{"compound": "triclinic Lu2HgSiO6", "space_group": "P-1, triclinic", "method": "r2SCAN+rVV10", "volume [Å³ per atom]": 12.9}